DFT results

Calculations on the reaction [C4H10O3P]* + Ru(tmm)(CO)3 → [C4H10O3P]Ru(tmm)(CO)2* + CO (Ru(tmm)(CO)3 = tricarbonyl(trimethylenemethane)ruthenium) at a full inhibitor layer of butylphosphonic acid (bound by BuPO3H2 + OH* → PC4H10O3* + H2O; 3.4 per nm²) on amorphous SiO2 with 4.1×10¹⁴ OH/cm² (1.45 nm² surface unit cell) with ωB97M-V//r²SCAN+rVV10 (remark: not checked against measurements; an unconfirmed saddle; one patch of a glass that a learned potential made; the slab has a lower form) yield a transition-state energy relative to the separated reactants of 0.90 eV and a surface reaction barrier starting from the adsorbed state of 1.73 eV. Calculations on a freestanding HfO2 membrane with (100) faces and 6 cation layers, derived from the polar oIII polymorph (Pca2_1) (ε_biaxial = +3%, bare slab, polar axis ∥ [001]) with r²SCAN+rVV10 (remark: not checked against measurements; it may have no barrier to the lower form; only metastable) yield a projection of the mid-slab polar displacement onto its bulk direction, normalized by the bulk magnitude of 61 %, a mid-film cation–anion polar displacement (in-plane magnitude) of 0.173 Å and an out-of-plane polar displacement of cations relative to anions at the film centre (magnitude) of 0.000 Å.